Q: What does PBEsol give for Mo1 Rh2 Zn1 [P4/mmm]?
A: The lowest optical phonon at the zone centre (negative if imaginary) is 139.3 cm⁻¹, the resistivity from phonons at 300 K (in the basal plane) is 10.82 μΩ cm, the resistivity from phonons at 300 K (along c) is 10.72 μΩ cm, the electron-phonon coupling constant λ is 0.434 and the electrons' mean free path at 300 K is 8.551 nm.

Task: estimate the PBEsol result for TaMoCoPt [Pmmm].
Answer: transverse speed of sound in a polycrystal 2.967 km/s and elastic Debye temperature 406.2 K